Computed values

Crystal & Space group & Case & Theory & Result \\
\hline
BiLaSbY & #160 & - & MS0 & density of states within about 0.2 eV of the Fermi level 0.140 states/eV per atom \\
Co₄Ta₅W & #123 & cell parameters taken from Ta₅WMo₄ & r2SCAN & density of states within about 0.2 eV of the Fermi level 0.493 states/eV per atom; spin polarisation near the Fermi level 46.16 %; shear modulus (Hill average) 57.56 GPa; Young's modulus (Hill average) 151.6 GPa; elastic constant C11 226.4 GPa; elastic constant C12 103.7 GPa \\
GeNi₂Si₃W₂ & #99 & - & PBEsol & density of states within about 0.2 eV of the Fermi level 0.742 states/eV per atom \\
Mn₃Mo & #63 & - & LDA & density of states within about 0.2 eV of the Fermi level 1.301 states/eV per atom; spin polarisation near the Fermi level 59.59 %; largest spin moment on one atom 2.164 μB \\